With ωB97M-V//ωB97X-D3(BJ), we obtain for gaseous NbEtF4 (name: ethyltetrafluoroniobium) (remark: not checked against measurements) a first vertical ionization energy of 10.75 eV, an adiabatic ionization energy (AIE) of 9.34 eV, a VEA of 0.98 eV, an EA_adiab of 1.71 eV and a vertical photodetachment energy of the anion of 2.22 eV. With B2GP-PLYP-D3(BJ)//ωB97X-D3(BJ), we obtain for gaseous Ni(CO)(PH3) (name: carbonyl(phosphine)nickel) (remark: not checked against measurements; the double hybrid and the other functionals disagree; an electronic state is unsure) a first vertical ionization energy of 8.10 eV.